Computed values

Within WC, a 2D sheet of MoW2Te3SSe2 (remark: doubtful: it includes the strain energy of another functional's geometry) is found to have an alloy formation energy referenced to the corresponding W2MoS4Se2 and W2MoTe4Se2 sheets of 15.93 meV per atom.